At the MS0 level, YBaB₁₂ (Fm-3m) shows a density of states within about 0.4 eV of the Fermi energy of 0.071 states/eV per atom.

According to DFT (LDA), Sc₈C₃N (R-3m) has a density of states within about 0.4 eV of the Fermi energy of 0.764 states/eV per atom.

At the hybrid DFT (HSE06) level, a neutral native In interstitial in In₆La₅Sr (Immm) (cell size N_atoms = 24) shows a density of states within about 0.4 eV of the Fermi energy of 0.549 states/eV per atom.

At the hybrid DFT (HSE06) level, Ni2AlGe3 (C2221) shows a density of states within about 0.4 eV of the Fermi energy of 0.199 states/eV per atom.

According to HSE12s, PdPt₃Fe₄ (P-1) has a density of states within about 0.4 eV of the Fermi energy of 0.301 states/eV per atom, a spin polarization near the Fermi level of -34.96 % and a maximum spin magnetic moment on a single atom of 3.597 Bohr magnetons.

According to HISS, a neutral native Ga interstitial in GaAg₁₄Ge (Amm2) (cell size N_atoms = 32) has a density of states within about 0.4 eV of the Fermi energy of 0.208 states/eV per atom.

According to MS-B86bl, YbOs2Si2 (I4/mmm) has a density of states within about 0.4 eV of the Fermi energy of 0.449 states/eV per atom.

At the r2SCAN-L level, W substituting for Ta in a sheet of PtTa2Se6 (1 in 6) shows a density of states within about 0.4 eV of the Fermi energy of 0.198 states/eV per atom.

At the DFT (PBEsol) level, an O dopant on a N site (site 2 of 4) in ordered Hf₀.₁₂₅Ti₀.₈₇₅N (C2/m) (12.5% O substitution) shows a density of states within about 0.4 eV of the Fermi energy of 0.411 states/eV per atom.

According to HSEsol, Ba2Au3Zn4Ge (P-4m2) has a density of states within about 0.4 eV of the Fermi energy of 0.368 states/eV per atom.

At the r2SCAN+SOC level, Sn₇ZnIr₄ (Immm) (closely spaced dopants) shows a density of states within about 0.4 eV of the Fermi energy of 0.483 states/eV per atom.

At the DFT (PBEsol) level, MnB (Cmcm) shows a density of states within about 0.4 eV of the Fermi energy of 0.674 states/eV per atom, a spin polarization near the Fermi level of 25.98 % and a maximum spin magnetic moment on a single atom of 1.648 Bohr magnetons.

At the DFT (PBEsol) level, As substituting for Sb (site 1 of 3) in Sr2Ni3AuSb4 (C222) (1 in 12) shows a density of states within about 0.4 eV of the Fermi energy of 0.485 states/eV per atom.

At the DFT (LDA) level, an Ag dopant on a Cu site in CuNi₃ (P4/mmm) (1 of 8 replaced) shows a density of states within about 0.4 eV of the Fermi energy of 1.341 states/eV per atom, a spin polarization near the Fermi level of -51.05 %, a total magnetic moment per cell of 12.47 Bohr magnetons and a maximum spin magnetic moment on a single atom of 0.576 Bohr magnetons.

According to N12, MoP (P3m1) has a density of states within about 0.4 eV of the Fermi energy of 0.430 states/eV per atom.

According to MS0, neutral interstitial H in Ag₂Pd₉Fe (P4/mmm) (cell size N_atoms = 24) has a density of states within about 0.4 eV of the Fermi energy of 0.779 states/eV per atom, a spin polarization near the Fermi level of -22.35 %, a total magnetic moment per cell of 11.2 Bohr magnetons and a maximum spin magnetic moment on a single atom of 3.483 Bohr magnetons.